Calculations on a neutral V(Zr) center (site 1 of 2) in Zr4ScSe8 [R-3m, #166] (relative to the pure elements, supercell of 26 atoms) with GGA-PBEsol yield a ΔEf of 2.76 eV.
With LDA, we obtain for a neutral Y vacancy in YZrN2 [P4/mmm] (32-atom cell, from the pure elements) a ΔEf of 5.39 eV.
Calculations on neutral S on the Re site (site 1 of 2) in monoclinic Mo₃Re₂S₇Te₃ [Cm, monoclinic] (30-site supercell, all Δμ = 0 relative to the elemental phases) with rev-vdW-DF2 (remark: doubtful: it includes the strain energy of another functional's geometry) yield a ΔEf of 2.08 eV.
Calculations on a neutral V(Cu) center (site 3 of 5) in InCu10La [Pmmm, #47] (relative to the pure elements, supercell of 24 atoms) with SCAN+rVV10 (remark: doubtful: it includes the strain energy of another functional's geometry) yield a ΔEf of 0.85 eV.
With HSE, we obtain for a neutral V(N) center (site 4 of 4) in Al2B5N7 [Cm, #8] (relative to the pure elements, supercell of 42 atoms) (remark: doubtful: it includes the strain energy of another functional's geometry) a ΔEf of 7.75 eV.
Calculations on a neutral As(i) center in Rb2As3 [Fmmm, #69] (30-atom cell, As-rich growth conditions) with r²SCAN yield a ΔEf of 1.14 eV.
With HSE, we obtain for a neutral Au(Sn) center in Sn2In4Au3 [P-3m1, #164] (relative to the pure elements, supercell of 36 atoms) (remark: doubtful: it includes the strain energy of another functional's geometry) a ΔEf of -0.01 eV.
With PET-OMat-S (machine-learned potential), we obtain for a neutral Si-on-Fe antisite in Mn3Fe8Si5 [Pm-3m] (32-atom cell, from the pure elements) a ΔEf of 1.64 eV.
With PET-OMat-S (machine-learned potential), we obtain for a neutral N(i) center in Ir2CaBaN2 [P-4m2, #115] (relative to the pure elements, supercell of 24 atoms) a ΔEf of 1.50 eV.
With PET-OMat-S (machine-learned potential), we obtain for a neutral W vacancy (next to 6 S) in W3MoS6Se2 [P-6m2] (36-atom cell, from the pure elements) (remark: doubtful: it includes the strain energy of another functional's geometry) a ΔEf of 5.70 eV.
Calculations on a neutral Co(Cu) center (next to 10 Co and 2 Cu) in Cu2NiCo5 [Pmm2, #25] (relative to the pure elements, supercell of 32 atoms) with SevenNet-l3i5 (machine-learned potential) yield a ΔEf of -0.35 eV.
With PET-OMAD-S (machine-learned potential), we obtain for a neutral Mo(Nb) center in Mo5W2Nb [I4/mmm, #139] (relative to the pure elements, supercell of 32 atoms) a ΔEf of 0.33 eV.